Calculated properties

## (001) distorted infinite-layer CaFeO2 surface, Ca-terminated, with 2 O beneath
r2SCAN+U results
empty surface states below conduction bottom: 0.68 eV
tensile surface stress averaged over directions: -0.9 N/m

## Mn2O(BO3) (space group P21/c), (10-1) slab, Mn2O3B-terminated, with O beneath
r2SCAN+U results
empty surface states below conduction bottom: 0.77 eV
tensile surface stress averaged over directions: 1.2 N/m

## (331) antifluorite rubidium(I) oxide surface, Rb-terminated, with O beneath
r2SCAN+rVV10 results
empty surface states below conduction bottom: 0.82 eV
tensile surface stress averaged over directions: 0.7 N/m

## (10-10) wurtzite gallium mononitride surface (space group P63mc), GaN-terminated, with GaN beneath
r2SCAN meta-GGA results
empty surface states below conduction bottom: 0.17 eV
tensile surface stress averaged over directions: -1.5 N/m

## (101) Sr3Fe2O5 surface (space group Immm), terminated by a half-occupied layer of Sr, with Sr and O beneath
r2SCAN+U results
empty surface states below conduction bottom: 0.72 eV
tensile surface stress averaged over directions: 0.0 N/m

## Mg3Fe2O7 (space group Cmc21), (110) surface, ending in O over Mg and O
r2SCAN+U results
empty surface states below conduction bottom: 0.37 eV
tensile surface stress averaged over directions: 3.2 N/m

## Li2CoSiO4 (space group Pna21), (100) surface, ending in LiCoO2 over SiO
r2SCAN+U results
empty surface states below conduction bottom: 1.03 eV
tensile surface stress averaged over directions: -0.4 N/m

## (001) Ca4GeN4 surface (space group P-1), Ca-terminated, with CaN beneath
r2SCAN meta-GGA results
empty surface states below conduction bottom: 0.76 eV
tensile surface stress averaged over directions: -0.5 N/m

## (110) LiCa2C3H surface (space group P4/mbm), terminated by a half-occupied layer of Li2H2, with Ca beneath
r2SCAN meta-GGA results
empty surface states below conduction bottom: 0.95 eV
tensile surface stress averaged over directions: 0.3 N/m

## (010) Sr2Cu2ZrS5 surface (space group C2/m), Sr2Cu2ZrS5-terminated, with Sr2Cu2ZrS5 beneath
r2SCAN meta-GGA results
empty surface states below conduction bottom: 0.15 eV
tensile surface stress averaged over directions: 0.1 N/m

## (100) BaNd2PtO5 surface (space group P4/mbm), Nd-terminated, with 2 O beneath
r2SCAN meta-GGA results
remark: 4f levels left out
empty surface states below conduction bottom: 0.72 eV
tensile surface stress averaged over directions: 0.4 N/m

## (101) Sr2CuInO3S surface (space group P4/nmm), O-terminated, with In beneath
r2SCAN meta-GGA results
empty surface states below conduction bottom: 0.83 eV
tensile surface stress averaged over directions: 1.1 N/m

## (100) Sr3SbP surface (space group Pnma), terminated by 2 Sr, with Sb beneath
r2SCAN+rVV10 results
empty surface states below conduction bottom: 0.40 eV
tensile surface stress averaged over directions: 0.0 N/m

## (10-12) BaAgSb surface (space group P63/mmc), AgSb-terminated, with 2 Ba beneath
r2SCAN+rVV10 results
empty surface states below conduction bottom: 0.11 eV
tensile surface stress averaged over directions: 0.1 N/m

## (010) wurtzite-derived Mg2PN3 surface, N-terminated, with Mg2P beneath
r2SCAN meta-GGA results
empty surface states below conduction bottom: 1.32 eV
tensile surface stress averaged over directions: -1.0 N/m

## (110) Ba3CaSn2 surface (space group Ibam), terminated by a half-occupied layer of Ba, with Ba beneath
r2SCAN meta-GGA results
empty surface states below conduction bottom: 0.21 eV
tensile surface stress averaged over directions: 0.5 N/m

## (112) CaPdF4 surface (space group I4/mcm), F-terminated, with 2 F beneath
r2SCAN meta-GGA results
empty surface states below conduction bottom: 1.19 eV
tensile surface stress averaged over directions: 1.4 N/m

## Sr2Cu2ZnO2S2 (space group I4/mmm), (101) surface, ending in half a plane of ZnO over S
r2SCAN meta-GGA results
empty surface states below conduction bottom: 0.16 eV
tensile surface stress averaged over directions: 1.3 N/m

## (11-1) Tl4Si5O12 surface (space group C2/c), O-terminated, with O and 2 O beneath
r2SCAN meta-GGA results
empty surface states below conduction bottom: 0.17 eV
tensile surface stress averaged over directions: 0.2 N/m

## (001) Ca4GaNbO8 surface (space group P21/c), O-terminated, with O and CaO beneath
r2SCAN meta-GGA results
empty surface states below conduction bottom: 0.34 eV
tensile surface stress averaged over directions: 0.3 N/m

## Bi3O2Se3 (space group I4/mmm), (101) surface, ending in Bi over O, Se and Bi
r2SCAN+rVV10 results
empty surface states below conduction bottom: 0.41 eV
tensile surface stress averaged over directions: 0.5 N/m

## lanthanum lutetium oxide (LaLuO3) (space group Pnma), (001) slab, terminated by 2 O, with O beneath
r2SCAN meta-GGA results
empty surface states below conduction bottom: 1.20 eV
tensile surface stress averaged over directions: 1.3 N/m

## (112) Ag2Cu2O3 surface (space group I41/amd), terminated by a half-occupied layer of AgCuO2, with AgCuO beneath
r2SCAN meta-GGA results
empty surface states below conduction bottom: 0.29 eV
tensile surface stress averaged over directions: 0.7 N/m

## (10-2) Na3GaS3 surface (space group P21/c), Na-terminated, with Na and 2 S beneath
r2SCAN meta-GGA results
empty surface states below conduction bottom: 0.20 eV
tensile surface stress averaged over directions: 0.1 N/m